At the ωB97X-D3(BJ) level, the transition state for gas-phase ligand exchange between SiHCl2CH3 and Al(CH3)3 to give SiHCl(CH3)2 and Al(CH3)2Cl (singlet PES) shows a Si-Cl distance (breaking bond) of 2.32 Å, a Si-Cl Mayer bond order (breaking bond) of 0.65, a Al-C distance (breaking bond) of 2.11 Å, a Al-C Mayer bond order (breaking bond) of 0.54, a Si-C distance (forming bond) of 2.19 Å and a Si-C Mayer bond order (forming bond) of 0.63. According to ωB97X-D3(BJ), the gas-phase transition state of IrCl3 + SiH3N(CH3)2 -> Ir(N(CH3)2)Cl2 + SiH3Cl (ligand exchange) (singlet PES) has a Si-Cl distance (forming bond) of 2.13 Å and a Si-Cl Mayer bond order (forming bond) of 0.92. At the ωB97X-D3(BJ) level, the reactant complex of the gas-phase oxidative addition Cu(acac) + SiH2Cl2 → Cu(SiH2Cl)(acac)Cl (singlet; acac: acetylacetonate) shows a Si-Cl distance (bond that the reaction breaks) of 2.17 Å, a Si-Cl Mayer bond order (bond that the reaction breaks) of 0.86, a Cu-Si distance (bond that the reaction forms) of 3.23 Å, a Cu-Si Mayer bond order (bond that the reaction forms) of 0.00, a Cu-Cl distance (bond that the reaction forms) of 2.23 Å and a Cu-Cl Mayer bond order (bond that the reaction forms) of 0.54.